First-principles data

hybrid DFT (HSE06) predicts that a regular Si-Si bond with added 2 H near the interface of SiO2 on Si(001) (0.2 Å into the amorphous SiO2 from interface 2) (remark: one site in one model; not checked against measurements) has a total energy gain from adding 2 free H atoms, charge state 0 throughout of 4.03 eV, a binding energy (positive if bound) relative to 2 free H atoms (Fermi level at the VBM of Si) of 4.03 eV, a binding energy (positive if bound) relative to 2 free H atoms (Fermi level at mid-gap of Si) of 4.03 eV and a binding energy (positive if bound) relative to 2 free H atoms (Fermi level at the CBM of Si) of 4.03 eV.